{"compound": "Al5Mn2Ti", "space_group": "#139", "method": "r²SCAN", "plasma frequency ω_p [eV]": 2.87, "rms Fermi velocity ⟨v_F²⟩^(1/2) [×10⁵ m/s]": 4.07, "electrical resistivity times electron MFP [×10⁻¹⁶ Ω m²]": 26.3, "ħω_p,min [eV]": 1.88, "Drude plasma energy (maximum over directions) [eV]": 3.25, "best-axis ρλ [×10⁻¹⁶ Ω m²]": 21.2}
{"compound": "Ni2HfSi2", "space_group": "#139", "method": "r²SCAN", "plasma frequency ω_p [eV]": 5.52, "rms Fermi velocity ⟨v_F²⟩^(1/2) [×10⁵ m/s]": 5.79, "electrical resistivity times electron MFP [×10⁻¹⁶ Ω m²]": 9.72, "ħω_p,min [eV]": 4.80, "Drude plasma energy (maximum over directions) [eV]": 6.73, "best-axis ρλ [×10⁻¹⁶ Ω m²]": 7.16}
{"compound": "Zr5Sb3O", "space_group": "#193", "method": "r²SCAN", "plasma frequency ω_p [eV]": 2.41, "rms Fermi velocity ⟨v_F²⟩^(1/2) [×10⁵ m/s]": 3.31, "electrical resistivity times electron MFP [×10⁻¹⁶ Ω m²]": 30.1, "ħω_p,min [eV]": 1.85, "Drude plasma energy (maximum over directions) [eV]": 3.26, "best-axis ρλ [×10⁻¹⁶ Ω m²]": 16.6}
{"compound": "Fe12Ge3As2", "space_group": "#155", "method": "r²SCAN", "plasma frequency ω_p [eV]": 2.62, "rms Fermi velocity ⟨v_F²⟩^(1/2) [×10⁵ m/s]": 2.36, "electrical resistivity times electron MFP [×10⁻¹⁶ Ω m²]": 22.2, "ħω_p,min [eV]": 2.52, "Drude plasma energy (maximum over directions) [eV]": 2.66, "best-axis ρλ [×10⁻¹⁶ Ω m²]": 21.8}
{"compound": "BiSnBa4", "space_group": "#141", "method": "r²SCAN", "plasma frequency ω_p [eV]": 1.92, "rms Fermi velocity ⟨v_F²⟩^(1/2) [×10⁵ m/s]": 4.87, "electrical resistivity times electron MFP [×10⁻¹⁶ Ω m²]": 70.9, "ħω_p,min [eV]": 1.85, "Drude plasma energy (maximum over directions) [eV]": 1.95, "best-axis ρλ [×10⁻¹⁶ Ω m²]": 69.0}
{"compound": "Au8Al2Ge", "space_group": "C2/m", "method": "r²SCAN", "plasma frequency ω_p [eV]": 5.29, "rms Fermi velocity ⟨v_F²⟩^(1/2) [×10⁵ m/s]": 8.52, "electrical resistivity times electron MFP [×10⁻¹⁶ Ω m²]": 16.0, "ħω_p,min [eV]": 4.93, "Drude plasma energy (maximum over directions) [eV]": 5.71, "best-axis ρλ [×10⁻¹⁶ Ω m²]": 14.2}
{"compound": "AlAg5", "space_group": "#8", "method": "r²SCAN", "plasma frequency ω_p [eV]": 6.70, "rms Fermi velocity ⟨v_F²⟩^(1/2) [×10⁵ m/s]": 10.6, "electrical resistivity times electron MFP [×10⁻¹⁶ Ω m²]": 12.4, "ħω_p,min [eV]": 6.42, "Drude plasma energy (maximum over directions) [eV]": 7.09, "best-axis ρλ [×10⁻¹⁶ Ω m²]": 11.8}
{"compound": "SnNi2Tb6", "space_group": "#71", "method": "r²SCAN", "plasma frequency ω_p [eV]": 1.78, "rms Fermi velocity ⟨v_F²⟩^(1/2) [×10⁵ m/s]": 1.89, "electrical resistivity times electron MFP [×10⁻¹⁶ Ω m²]": 32.2, "ħω_p,min [eV]": 1.57, "Drude plasma energy (maximum over directions) [eV]": 1.92, "best-axis ρλ [×10⁻¹⁶ Ω m²]": 29.3}
{"compound": "PtNiSr2", "space_group": "#38", "method": "r²SCAN", "plasma frequency ω_p [eV]": 2.72, "rms Fermi velocity ⟨v_F²⟩^(1/2) [×10⁵ m/s]": 3.60, "electrical resistivity times electron MFP [×10⁻¹⁶ Ω m²]": 27.5, "ħω_p,min [eV]": 2.02, "Drude plasma energy (maximum over directions) [eV]": 3.31, "best-axis ρλ [×10⁻¹⁶ Ω m²]": 16.3}
{"compound": "V6MnAl", "space_group": "Pm-3", "method": "r²SCAN", "plasma frequency ω_p [eV]": 2.32, "rms Fermi velocity ⟨v_F²⟩^(1/2) [×10⁵ m/s]": 2.44, "electrical resistivity times electron MFP [×10⁻¹⁶ Ω m²]": 24.4, "spin polarization P of the electric current [%]": -59}
{"compound": "Ir3Ni", "space_group": "#47", "method": "r²SCAN", "plasma frequency ω_p [eV]": 5.63, "rms Fermi velocity ⟨v_F²⟩^(1/2) [×10⁵ m/s]": 4.30, "electrical resistivity times electron MFP [×10⁻¹⁶ Ω m²]": 7.59, "ħω_p,min [eV]": 4.75, "Drude plasma energy (maximum over directions) [eV]": 6.03, "best-axis ρλ [×10⁻¹⁶ Ω m²]": 6.72}
{"compound": "Zn3Pd9La", "space_group": "#12", "method": "r²SCAN", "plasma frequency ω_p [eV]": 3.78, "rms Fermi velocity ⟨v_F²⟩^(1/2) [×10⁵ m/s]": 5.08, "electrical resistivity times electron MFP [×10⁻¹⁶ Ω m²]": 18.7, "ħω_p,min [eV]": 3.35, "Drude plasma energy (maximum over directions) [eV]": 4.20, "best-axis ρλ [×10⁻¹⁶ Ω m²]": 14.8}
{"compound": "Ga2Y3La", "space_group": "#26", "method": "r²SCAN", "plasma frequency ω_p [eV]": 1.50, "rms Fermi velocity ⟨v_F²⟩^(1/2) [×10⁵ m/s]": 2.01, "electrical resistivity times electron MFP [×10⁻¹⁶ Ω m²]": 48.7, "ħω_p,min [eV]": 1.29, "Drude plasma energy (maximum over directions) [eV]": 1.77, "best-axis ρλ [×10⁻¹⁶ Ω m²]": 37.0}
{"compound": "MgPd5", "space_group": "C2/m", "method": "r²SCAN", "plasma frequency ω_p [eV]": 4.60, "rms Fermi velocity ⟨v_F²⟩^(1/2) [×10⁵ m/s]": 3.11, "electrical resistivity times electron MFP [×10⁻¹⁶ Ω m²]": 9.21, "ħω_p,min [eV]": 4.07, "Drude plasma energy (maximum over directions) [eV]": 5.06, "best-axis ρλ [×10⁻¹⁶ Ω m²]": 7.46}
{"compound": "PtPd4Sr", "space_group": "#65", "method": "r²SCAN", "plasma frequency ω_p [eV]": 4.81, "rms Fermi velocity ⟨v_F²⟩^(1/2) [×10⁵ m/s]": 4.46, "electrical resistivity times electron MFP [×10⁻¹⁶ Ω m²]": 10.3, "ħω_p,min [eV]": 4.03, "Drude plasma energy (maximum over directions) [eV]": 5.43, "best-axis ρλ [×10⁻¹⁶ Ω m²]": 7.56}
{"compound": "Sn2Al4Sr3", "space_group": "#189", "method": "r²SCAN", "plasma frequency ω_p [eV]": 3.50, "rms Fermi velocity ⟨v_F²⟩^(1/2) [×10⁵ m/s]": 5.85, "electrical resistivity times electron MFP [×10⁻¹⁶ Ω m²]": 25.7, "ħω_p,min [eV]": 3.05, "Drude plasma energy (maximum over directions) [eV]": 4.25, "best-axis ρλ [×10⁻¹⁶ Ω m²]": 17.9}
{"compound": "AlRh2", "space_group": "#63", "method": "r²SCAN", "plasma frequency ω_p [eV]": 4.58, "rms Fermi velocity ⟨v_F²⟩^(1/2) [×10⁵ m/s]": 4.09, "electrical resistivity times electron MFP [×10⁻¹⁶ Ω m²]": 10.1, "ħω_p,min [eV]": 3.55, "Drude plasma energy (maximum over directions) [eV]": 5.26, "best-axis ρλ [×10⁻¹⁶ Ω m²]": 7.74}
{"compound": "Cu2Y3", "space_group": "#65", "method": "r²SCAN", "plasma frequency ω_p [eV]": 2.98, "rms Fermi velocity ⟨v_F²⟩^(1/2) [×10⁵ m/s]": 3.21, "electrical resistivity times electron MFP [×10⁻¹⁶ Ω m²]": 19.8, "ħω_p,min [eV]": 2.49, "Drude plasma energy (maximum over directions) [eV]": 3.25, "best-axis ρλ [×10⁻¹⁶ Ω m²]": 17.0}
{"compound": "In2Pd3Mg", "space_group": "#164", "method": "r²SCAN", "plasma frequency ω_p [eV]": 7.45, "rms Fermi velocity ⟨v_F²⟩^(1/2) [×10⁵ m/s]": 10.5, "electrical resistivity times electron MFP [×10⁻¹⁶ Ω m²]": 9.44, "ħω_p,min [eV]": 7.40, "Drude plasma energy (maximum over directions) [eV]": 7.55, "best-axis ρλ [×10⁻¹⁶ Ω m²]": 9.39}
{"compound": "La4SiBiTe2", "space_group": "#10", "method": "r2SCAN+rVV10", "plasma frequency ω_p [eV]": 3.07, "rms Fermi velocity ⟨v_F²⟩^(1/2) [×10⁵ m/s]": 6.34, "electrical resistivity times electron MFP [×10⁻¹⁶ Ω m²]": 33.4, "ħω_p,min [eV]": 2.99, "Drude plasma energy (maximum over directions) [eV]": 3.14, "best-axis ρλ [×10⁻¹⁶ Ω m²]": 32.5}
{"compound": "AlAu4Mg", "space_group": "#12", "method": "r²SCAN", "plasma frequency ω_p [eV]": 7.14, "rms Fermi velocity ⟨v_F²⟩^(1/2) [×10⁵ m/s]": 11.2, "electrical resistivity times electron MFP [×10⁻¹⁶ Ω m²]": 11.1, "ħω_p,min [eV]": 6.72, "Drude plasma energy (maximum over directions) [eV]": 7.46, "best-axis ρλ [×10⁻¹⁶ Ω m²]": 10.2}
{"compound": "LaY3Cu2", "space_group": "P4/mmm", "method": "r²SCAN", "plasma frequency ω_p [eV]": 3.91, "rms Fermi velocity ⟨v_F²⟩^(1/2) [×10⁵ m/s]": 3.95, "electrical resistivity times electron MFP [×10⁻¹⁶ Ω m²]": 13.4, "ħω_p,min [eV]": 2.66, "Drude plasma energy (maximum over directions) [eV]": 4.41, "best-axis ρλ [×10⁻¹⁶ Ω m²]": 10.6}
{"compound": "Mn2Te3", "space_group": "#193", "method": "r²SCAN", "plasma frequency ω_p [eV]": 2.64, "rms Fermi velocity ⟨v_F²⟩^(1/2) [×10⁵ m/s]": 4.86, "electrical resistivity times electron MFP [×10⁻¹⁶ Ω m²]": 37.0, "ħω_p,min [eV]": 2.41, "Drude plasma energy (maximum over directions) [eV]": 3.06, "best-axis ρλ [×10⁻¹⁶ Ω m²]": 28.8}
{"compound": "Ba2Pt3InSn4", "space_group": "P-4m2", "method": "r²SCAN", "plasma frequency ω_p [eV]": 4.45, "rms Fermi velocity ⟨v_F²⟩^(1/2) [×10⁵ m/s]": 6.98, "electrical resistivity times electron MFP [×10⁻¹⁶ Ω m²]": 17.7, "ħω_p,min [eV]": 3.22, "Drude plasma energy (maximum over directions) [eV]": 4.95, "best-axis ρλ [×10⁻¹⁶ Ω m²]": 14.4}